Calculated properties

Zn₄AgLi₃Pd₄Ba₄ (R3m, No. 160) / HSE06 / mean atomic volume 25.2 A^3/atom
Cu₄CoNb (F4̄3m, No. 216), biaxial ε∥ = +1.5%, (001) plane / r2SCAN+rVV10 / mean atomic volume 12.3 A^3/atom